Computed values

- bare ruthenium(0001), reaction HfCp(NMe2)3 → Hf(C5H5)(NMe2)2* + NMe2* (HfCp(NMe2)3 = (cyclopentadienyl)tris(dimethylamido)hafnium) at a full inhibitor layer of butylamine (bound by BuNH2 → C4H10N* + ½ H2; 2.5 per nm²), 1.57 nm² surface unit cell: r2SCAN+rVV10 (remark: not checked against measurements; an unconfirmed saddle; the inhibitors move aside, over an unknown barrier) transition-state energy (relative to the separated reactants) 1.39 eV, activation barrier (from the adsorbed state) 2.27 eV, shift of the transition-state energy by the inhibitor (inhibited less uninhibited surface, each at its best site) 3.87 eV